Simulation summary

[PBE] NC–Si–CH2–Si–CCH dimers: strain and steric energy penalty = 0.96 eV per dimer
[VASP (PBE, rigid bands)] H|Ge5Si1|Cl at −1% strain with 5×10¹² holes per cm²: bandgap Stark shift = 18 meV, gate bias = 0.130 V, t_CET = 1.93 nm
[VASP (PBEsol with hybrid band edges)] GaSb with Zn impurities at 10^20.36 cm⁻³, grown at 700 °C under conditions corresponding to 0.8 on a scale from anion-poor (0) to anion-rich (1) (remark: in holes, at the solubility limit): base-10 logarithm of the doping limit per cm³ = 20.43
[r²SCAN+rVV10] ScOI (P4/nmm, tetragonal): ρ_calc = 4.99 g cm⁻³, formation energy with respect to competing phases = 38 meV/atom, atomisation energy per atom = 5.64 eV per atom
[r²SCAN] TiTc₄OsN₂ (P6̄m2, hexagonal), (101̄0)-oriented surface: surface formation energy = 2.94 J m⁻²
[our DFT code (PBEsol)] Al2O3: α-Al2O3 with 1 Al, 1 F and 2 N added, and 3 O removed, in charge state +2, structure 069a96: E − E_start = -2.76 eV
[r²SCAN, with faces that a learned potential relaxed and DFT didn't] Mg₃Zn₂F₁₀ (C2/m, monoclinic): nanoparticle formation energy ΔE_f at a size of 5 nm, using slab models relaxed only with a machine-learned interatomic potential = -3.255 eV per atom
[HSE06+D3] MgIn₂Te₂O₁₀ (P4₂/mnm, tetragonal): average volume per atom = 11.5 Å³/atom
[HSE06+D3] ZnTiN₂ (P3m1, trigonal): calculated band gap E_g = 2.19 eV
[r²SCAN] CaPdH₂ (P4/mmm, tetragonal), (110)-oriented surface: surface formation energy = 0.75 J m⁻²
[r²SCAN+rVV10] BaAl2O4 (P6322): ρ_calc = 4.11 g cm⁻³, atomisation energy per atom = 6.38 eV per atom; vs experiment: BaAl2O4 (P63): density = 3.99 g/cm³
[PBEsol] AuGa (Pnma, orthorhombic): ρ_calc = 12.74 g cm⁻³, DOS at the Fermi level = 0.25 per eV per atom
[Quantum ESPRESSO (PBE, equivalent core)] HO–Si(O)–NH–Si–H dimers: O 1s core-level shift = 0.46 eV, Si 2p binding energy shift of the left atom = 2.01 eV, Si 2p core-level shift of the right atom = 0.96 eV
[r²SCAN+rVV10] Zr2GaC (P63/mmc), (10-12) surface: vacuum work function = 3.28 eV
[PBEsol] VRe₂Si₂ (I4/mmm, tetragonal): average volume per atom = 13.1 Å³/atom
[r²SCAN] NaHf₄IrBi₂ (I4/mcm, tetragonal): average volume per atom = 22.1 Å³/atom
[r²SCAN] SrRhGe (Pnma, orthorhombic): heat of formation = -0.65 eV per atom
[r²SCAN] LaLuAl₂O₆ (R3, rhombohedral): ε_inf = 4.10, lowest zone-center optical phonon frequency = 102 cm⁻¹, maximum zone-center phonon frequency with LO-TO splitting = 762 cm⁻¹
[r²SCAN+rVV10] CdUO₄ (Cmmm, orthorhombic), (100)-oriented surface: surface formation energy = 0.59 J m⁻²
[PBE] Ba2Lu4Rh11 (P-3m1), (0001) surface: surface formation energy = 0.11 J m⁻²
[r²SCAN+rVV10] Li₁₂Te₅I₂ (R3̄m, rhombohedral), (0001)-oriented surface: surface formation energy = 0.08 J m⁻²
[r²SCAN] K2Pd6Sb (C2/m), (010) surface: surface formation energy = 0.73 J m⁻²
[r²SCAN] WPt₂ (Immm, orthorhombic): ρ_calc = 20.95 g cm⁻³, formation energy with respect to competing phases = -75 meV/atom, atomisation energy per atom = 6.79 eV per atom, DOS at the Fermi level = 0.55 per eV per atom
[our DFT code (PBEsol)] HfO2: monoclinic HfO2 with 1 O and 3 H added, in charge state −1, structure 1bb96a: E − E_start = -2.36 eV
[PBEsol] Hf₂PdZn₂ (I4/mmm, tetragonal): calculated band gap E_g = 0.00 eV
[r²SCAN] PtSiS (P2₁3, cubic): heat of formation = -0.79 eV per atom
[PBE surface energies in the Wulff construction] AuIn₂ (C₁) with In richness of 0.2: share of {100} facets = 0.000 %
[our DFT code (PBE-D4)] Zn(NH2-pyz)(pyz)(SiF₆): largest free sphere diameter D_f = 3.11 Å, Xe binding energy = 34.6 kJ/mol
[r²SCAN] La₂ThO₅ (R3̄m, rhombohedral): average volume per atom = 15.8 Å³/atom
[HSE06+D3] Rb₄Li₂BiSb (Pmma, orthorhombic): calculated band gap E_g = 0.96 eV
[r²SCAN] bismoclite (BiOCl): heat of formation = -1.42 eV per atom; vs experiment: formation enthalpy = -369 kJ/mol (tetragonal)
[LDA] ReIr₂B₂ (I4/mmm, tetragonal): heat of formation = -0.10 eV per atom